compound	symmetry	case	functional	remark	result
Al$_{8}$Mo$_{3}$	C2/m, #12	cell with β = 101°	r2SCAN + defect scattering theory	not checked against measurements; this defect holds the excess only below a site fraction of about 2e-11 at 400 °C; only the initial slope, as a whole at.% may add far less; may not be converged with the cell's size	residual resistivity per at.% of excess Al (dilute limit, with Mo vacancy as the compensating defect, at the 2a Mo site) 267 μΩ cm
purple plague (AuAl$_{2}$)	Fm$\bar{3}$m, #225	-	PBEsol + defect scattering theory	not checked against measurements; spin-orbit coupling would change it	dilute-limit residual resistivity increase per at.% of excess Al, off-stoichiometry accommodated by Al antisites on the Au sublattice 2.25 uOhm cm
Al$_{2}$La	Fd$\bar{3}$m, #227	-	PBEsol + defect scattering theory	not checked against measurements; this defect holds the excess only below a site fraction of about 4e-11 at 400 °C	dilute-limit residual resistivity increase per at.% of excess Al, off-stoichiometry accommodated by vacancies on the La sublattice 44.7 uOhm cm
Al5Mo	R-3c	-	r2SCAN + defect scattering theory	not checked against measurements	dilute-limit residual resistivity increase per at.% of excess Al, off-stoichiometry accommodated by Al antisites on the Mo sublattice 68.3 uOhm cm
zirconium trialuminide (Al$_{3}$Zr)	Pm$\bar{3}$m, #221	-	r2SCAN + defect scattering theory	not checked against measurements	dilute-limit residual resistivity increase per at.% of excess Al, off-stoichiometry accommodated by vacancies on the Zr sublattice 13.7 uOhm cm
Al$_{3}$Hf	I4/mmm, #139	D022 structure	RPBE + defect scattering theory	not checked against measurements; this defect holds the excess only below a site fraction of about 9e-06 at 400 °C; a host atom left its site as it relaxed; another form has nearly the same energy	residual resistivity per at.% excess Al (dilute limit, Al interstitials as the compensating defect) 22.7 uOhm cm
Al$_{2}$Ti	Cmmm, #65	with the a axis shorter than b	RPBE + defect scattering theory	not checked against measurements	dilute-limit residual resistivity increase per at.% of excess Al, off-stoichiometry accommodated by Al antisites on the Ti sublattice 40.1 uOhm cm
PtAl	P2$_{1}$3, #198	-	r2SCAN + defect scattering theory	not checked against measurements; this defect holds the excess only below a site fraction of about 3e-06 at 400 °C; only the initial slope, as a whole at.% may add far less; spin-orbit coupling would change it	dilute-limit residual resistivity increase per at.% of excess Al, off-stoichiometry accommodated by vacancies on the Pt sublattice 80.8 uOhm cm